Calculated properties

Task: estimate the rev-vdW-DF2 result for solid Mn(C5H5)(CO)3 (molecular crystal, space group P21/c, 4 formula units per primitive cell).
Answer: mean Mn-C bond length 2.007 Å, shortest intermolecular O-H contact 2.35 Å, shortest intermolecular C-H contact 2.79 Å, shortest intermolecular O-C contact 3.19 Å and shortest intermolecular Mn-C contact 4.20 Å